Simulation summary

* LiBi3S5 (space group C2/m): hybrid DFT (HSE06) calculated band gap 1.77 eV
* BaLa4Cu4FeO13 (space group P4/m): hybrid DFT (HSE06) calculated band gap 0.00 eV
* BaCaVF6 (space group P-31c): hybrid DFT (HSE06) calculated band gap 3.26 eV
* ScCu6Ga6 (space group Immm): DFT (r2SCAN) calculated band gap 0.00 eV
* BiPoBr (space group P3m1): hybrid DFT (HSE06) calculated band gap 1.17 eV
* C7H7Br2N (space group P21/c): hybrid DFT (HSE06) calculated band gap 4.41 eV
* AuScSe2 (space group R-3m): hybrid DFT (HSE06) calculated band gap 1.54 eV
* ZrNi2Si2 (space group I4/mmm): hybrid DFT (HSE06) calculated band gap 0.00 eV
* Cs2RbPaF8 (space group I-4m2): hybrid DFT (HSE06) calculated band gap 6.75 eV
* Y3Ru2Pd (space group P4/mmm): DFT (r2SCAN) calculated band gap 0.00 eV
* SrAlBi (space group Pnma): hybrid DFT (HSE06) calculated band gap 0.00 eV
* K3Mn2S4 (space group C2/c): hybrid DFT (HSE06) calculated band gap 0.00 eV